DFT results

Calculations on Sr3Ta2O8 (space group R-3m) (+2% uniaxial deformation along [1-100]) with DFT-r2SCAN yield a lattice parameter c of 20.03 Å, a mass per unit volume of 6.005 g/cc, an average distance from each atom to its closest neighbor of 1.992 Å, a min. O–1NN distance of 1.835 Å, a distance from oxygen to the furthest atom in its first coordination sphere of 1.867 Å and a ⟨ε_⊥⟩ of -0.349 %.
With DFT-PBEsol, we obtain for IrCu2Ni (space group I4/mmm) (-0.8% biaxial strain in the (100) plane) a lattice parameter c of 7.268 Å, a mass per unit volume of 13.22 g/cc, an average distance from each atom to its closest neighbor of 2.546 Å, a min. Cu–1NN distance of 2.543 Å, a distance from copper to the furthest atom in its first coordination sphere of 2.582 Å and a relative change in the (100) interplanar spacing of 1.238 %.
With DFT-r2SCAN, we obtain for Mn2B (space group I4/mcm) (-1.5% uniaxial deformation along [100]) a lattice parameter c of 4.089 Å, a mass per unit volume of 7.855 g/cc, an average distance from each atom to its closest neighbor of 2.103 Å, a min. B–1NN distance of 2.045 Å, a distance from boron to the furthest atom in its first coordination sphere of 2.146 Å and a ⟨ε_⊥⟩ of 0.451 %. Experiment gives unstrained Mn2B (CuAl2 type, I4/mcm) a density of 7.2 g/cm³ (directly measured, not X-ray, direct density measurement). Experiment gives unstrained Mn2B (tetragonal, I4/mcm) a = 5.149, c = 4.209 Å.
With DFT-r2SCAN, we obtain for Au5Li4 (space group I4/mmm) (remark: doubtful) a lattice parameter c of 4.063 Å and an average distance from each atom to its closest neighbor of 2.664 Å.
Calculations on Bi2CN2O2 (space group P-3m1) (ε_biax = -2.4% in the (10-10) plane) with DFT-HSE06 yield a lattice parameter c of 7.994 Å, a mass per unit volume of 7.632 g/cc, an average distance from each atom to its closest neighbor of 1.802 Å, a min. N–1NN distance of 1.223 Å, a distance from nitrogen to the furthest atom in its first coordination sphere of 1.223 Å and a relative change in the (10-10) interplanar spacing of 2.808 %.
Calculations on TiAu4 (space group I4/m) (+1.5% uniaxial deformation along [100]) with DFT-r2SCAN yield a lattice parameter c of 3.931 Å, a mass per unit volume of 16.32 g/cc, an average distance from each atom to its closest neighbor of 2.803 Å, a min. Ti–1NN distance of 2.831 Å and a distance from titanium to the furthest atom in its first coordination sphere of 2.950 Å. Measurements on unstrained TiAu4 (NiMo4 type, I4/m) find c = 3.976 Å.
Calculations on LaCmBr3Cl3 (space group P-6) (+3% uniaxial deformation along [11-20]) with DFT-PBEsol yield a lattice parameter c of 4.232 Å, a mass per unit volume of 5.563 g/cc, an average distance from each atom to its closest neighbor of 2.930 Å, a min. La–1NN distance of 2.884 Å, a distance from lanthanum to the furthest atom in its first coordination sphere of 3.180 Å and a ⟨ε_⊥⟩ of -0.748 %.
With DFT-PBEsol, we obtain for VSn4 (space group I-42m) (+1% uniaxial strain along [100]) a lattice parameter c of 6.465 Å, a mass per unit volume of 7.373 g/cc, an average distance from each atom to its closest neighbor of 2.722 Å, a min. V–1NN distance of 2.722 Å, a distance from vanadium to the furthest atom in its first coordination sphere of 2.745 Å and a ⟨ε_⊥⟩ of -0.387 %.
With DFT-r2SCAN, we obtain for WVO4 (space group I41md) (-1.5% uniaxial strain along [100]) a lattice parameter c of 5.650 Å, a mass per unit volume of 7.958 g/cc, an average distance from each atom to its closest neighbor of 1.921 Å, a min. V–1NN distance of 1.856 Å, a distance from vanadium to the furthest atom in its first coordination sphere of 2.159 Å and a ⟨ε_⊥⟩ of 0.397 %.
Calculations on Ta5Mn4Co (space group P4/mmm) with DFT-r2SCAN (remark: doubtful: two programs disagree under PBEsol) yield a lattice parameter c of 15.25 Å.
With DFT-r2SCAN, we obtain for Ta3Pd2 (space group I4/mmm) (ε_biax = -3% in the (100) plane) a lattice parameter c of 15.02 Å, a mass per unit volume of 15.23 g/cc, an average distance from each atom to its closest neighbor of 2.746 Å, a min. Pd–1NN distance of 2.720 Å, a distance from palladium to the furthest atom in its first coordination sphere of 3.440 Å and a relative change in the (100) interplanar spacing of 4.595 %.
With r²SCAN+D3(BJ), we obtain for BiSH (space group P3m1) (remark: doubtful) a lattice parameter c of 4.221 Å.